1. parkerite-type Pd3Bi2Se2, uniaxial ε_[001] = +1.5%, ε⊥ = 0: DFT (PBEsol) density of states N(E) averaged over approximately EF ± 0.4 eV 0.340 states/eV per atom, strain energy per atom 1.223 meV/atom, uniaxial stress (tension positive) 1.296 GPa
2. CoPd3 in Pmmn, #59, up-up-down-down spin configuration: AM05 density of states N(E) averaged over approximately EF ± 0.4 eV 1.518 states/eV per atom, highest spin magnetic moment among all atomic sites 2.194 μ_B, ΔE with respect to the parallel-spin start 114.1 meV per Co atom; vs observed: CoPd3 (phase not stated): ordered moment 1.92 μB (for Co, neutron diffraction)